DFT results

Q: What does RPBE at r2SCAN's lattice give for the (Si(La)–H(i)) defect complex in hexagonal La2O3 (charge +2, C1 but nearly Cs symmetry, local vibrational mode: the 2nd highest of 7) (remark: its lab check passed, but had no case like this; may depend on the cell's size and k-points)?
A: The harmonic vibrational wavenumber is 854 1/cm.

Task: estimate the PBEsol at r2SCAN's lattice result for the (Si(Hf)–O(i)) defect complex in HfO4Zr [Pc] (polar orthorhombic phase, Hf and Zr in alternate (001) planes, charge +2, at a 4-fold site of O, C1 symmetry, local vibrational mode: the highest of 5, mainly a stretch of O-O) (remark: its lab check passed, but had no case like this).
Answer: harmonic vibrational wavenumber 927 1/cm

Q: What does rev-vdW-DF2 give for the band of the N-H stretch of hydrogen-bonded NH bonded to two Si (2 modes per cell) at the reacting site before the step O-H* + HfCl4 → O-HfCl3* + HCl on β-Si3N4(0001) with 6.0 OH and 6.0 NH per nm² (1.5 nm² cell) (remark: such values missed their lab check in r2SCAN+rVV10)?
A: The intensity-weighted centroid of the harmonic frequencies is 3278 1/cm.

Q: What does PBEsol give for the band of the O-H stretch of hydrogen-bonded OH bonded to Al and Si (one mode per cell) at the reacting site after the step O-SiMe3* + AlMe3 → O-AlMe2* + SiMe4 (earlier: SiMe3(NMe2) binds at O-H and loses NMe2 as HNMe2) on OH-terminated α-cristobalite SiO2(101) with 4.9 single Si-OH groups per nm² (lateral cell size 1.6 nm²) (remark: such values missed their lab check in r2SCAN+rVV10; the product may have lower forms)?
A: The ω_harm is 3243 1/cm.

Q: What does r2SCAN+rVV10 give for the band of the umbrella of CH3 bonded to Si (one mode per cell) at the reacting site before the step F* + SiMe3* → SiMe3F (earlier: SiMe3F dissociates at its bond to F) on pristine Mo(110) slab (lateral cell size 1.1 nm²) (remark: such values missed their lab check in r2SCAN+rVV10)?
A: The ω_harm is 1240 1/cm and the harmonic vibrational frequency upon H-to-D isotopic substitution is 969 1/cm.

Task: estimate the RPBE result for the (N(S)–N(S)) defect complex in 2H-S2W [P6_3/mmc] (2H polytype, at the measured lattice, charge 0, Cs symmetry, local vibrational mode: the 3rd highest of 8, shared by the defect's N and N).
Answer: harmonic vibrational wavenumber 589 1/cm

Task: estimate the r2SCAN+rVV10 result for the band of the bend of SiH bonded to two Si and Sn (mixed with the bend of SiH bonded to three Si; the higher in wavenumber of 2 such; one mode per cell) at the reacting site before the step H* + H* → H2(g) (at neighbouring atoms of two dimers in one row (Si-H and Sn-H)) on H-covered Si(001)-2×1 (2.4 nm² cell).
Answer: ω_harm 625 1/cm and harmonic vibrational frequency upon H-to-D isotopic substitution 464 1/cm

Q: What does r2SCAN+rVV10 give for the band of the O-H stretch of weakly hydrogen-bonded OH bonded to two Zn (one mode per cell) at the reacting site after the step O-H* + TiCl4 → O-TiCl3* + HCl on InGaZnO4 (amorphous, surface OH: 6.9 nm⁻²) (lateral cell size 1.2 nm²) (remark: such values missed their lab check in r2SCAN+rVV10; one small patch, and a learned potential made the glass; the product may have lower forms)?
A: The ω_harm is 3782 1/cm and the harmonic vibrational frequency upon H-to-D isotopic substitution is 2753 1/cm.

Task: estimate the r²SCAN result for the (C(i)–C(i)) defect complex in C [Fd-3m] (charge 0, C1 symmetry, local vibrational mode: the 3rd highest of 5 found about its light atoms, mostly of atoms other than the defect's C and C) (remark: the defect has a further local mode, which wasn't calculated).
Answer: harmonic vibrational wavenumber 1736 1/cm, wavenumber ν̃ in the harmonic approximation with both defect C atoms labelled with C-13 instead of C-12 1730 1/cm and harmonic LVM frequency ω with ¹³C instead of ¹²C at one neighbour 1.28 Å from the defect C atom 1704 1/cm

Task: estimate the HSE06 result for the (Nb(W)–P(Se)) defect complex in 2H-Se2W (2H polytype, at the measured lattice, charge 0, Cs symmetry, local vibrational mode: the 2nd highest of 3).
Answer: harmonic vibrational wavenumber 367 1/cm

Q: What does r2SCAN+rVV10 give for the band of the bend of OH bonded to two Hf (the 3rd highest in wavenumber of 3 such; 2 modes per cell) at the reacting site after the step N-H* + MoO2Cl2 → N-MoO2Cl* + HCl on aminated monoclinic HfO2(001), with 3.8 bridging NH2 and 3.8 bridging OH per nm² (1.1 nm² cell) (remark: such values missed their lab check in r2SCAN+rVV10; the product may have lower forms)?
A: The intensity-weighted centroid of the harmonic frequencies is 874 1/cm and the harmonic vibrational frequency upon H-to-D isotopic substitution is 637 1/cm.

Q: What does r2SCAN+rVV10 give for the band of the torsion of CH3 bonded to N (6 modes per cell) at the reacting site after the step Ti(NMe2)4 → Ti(NMe2)3* + NMe2* on pristine Ru(0001) slab (lateral cell size 1.0 nm²) (remark: such values missed their lab check in r2SCAN+rVV10; the product may have lower forms)?
A: The intensity-weighted centroid of the harmonic frequencies is 323 1/cm and the harmonic vibrational frequency upon H-to-D isotopic substitution is 285 1/cm.

Q: What does rev-vdW-DF2 give for the band of the bend of OH bonded to two Al and Ru (the lower in wavenumber of 2 such; one mode per cell) at the reacting site after the step Ru(chd)(CO)3 → Ru(chd)(CO)2* + CO (chd = 1,3-cyclohexadiene) on hydroxylated α-Al2O3(0001) surface with 15.3 bridging OH groups per nm² (lateral cell size 1.4 nm²) (remark: such values missed their lab check in r2SCAN+rVV10; the product may have lower forms)?
A: The ω_harm is 841 1/cm.

Q: What does r²SCAN give for the (Cd(In)–N(P)) defect complex in InP (charge -1, C3v symmetry, local vibrational mode: the 2nd highest of 2)?
A: The harmonic vibrational wavenumber is 393 1/cm, the ω_harm (64-site cell, 1 k-point) is 394 1/cm and the harmonic LVM frequency (defect nitrogen as ¹⁵N instead of ¹⁴N) is 381 1/cm.

Q: What does HSE06 at r2SCAN's lattice give for a magnesium-on-silicon substitution adjacent to a vanadium-on-silicon substitution in 4H-CSi (4H polytype, charge +1, Cs symmetry, local vibrational mode: the highest of 4, mostly of atoms other than the defect's Mg, in a phonon gap) (remark: its lab check passed, but had no case like this)?
A: The harmonic vibrational wavenumber is 664 1/cm.

Task: estimate the r2SCAN+rVV10 result for a gain peak (mostly the scissor of BH2 bonded to Si) in the infrared difference spectrum (after less before, reacting groups only, field normal to the surface, 20 cm-1 line width) of the step BH3(g) → BH2* + H* (at the two atoms of one dimer (bare Si and bare Si)) on clean Si0.5Ge0.5(001)-(2×1) surface (lateral cell size 2.5 nm²) (remark: the product may have lower forms).
Answer: ω_harm 1099 1/cm

Q: What does rev-vdW-DF2 give for the band of the C-H stretch of CH3 bonded to N (the highest in wavenumber of 3 such; 3 modes per cell) at the reacting site after the step Hf(NMe2)4 → Hf(NMe2)3* + NMe2* on bare p(2x2) Ge(100) slab with buckled Ge–Ge dimers (lateral cell size 1.3 nm²) (remark: the product may have lower forms)?
A: The intensity-weighted centroid of the harmonic frequencies is 2882 1/cm.

Q: What does PBEsol give for the band of the bend of CH bonded to two C and two W (mixed with the bend of CH bonded to two C and W; C-C stretch of CH bonded to two C and W; the 2nd highest in wavenumber of 5 such; one mode per cell) at the reacting site after the step RuCp2 → Ru(C5H5)* + C5H5* on bare W(110) (1.1 nm² cell) (remark: such values missed their lab check in r2SCAN+rVV10; the product may have lower forms)?
A: The ω_harm is 1004 1/cm.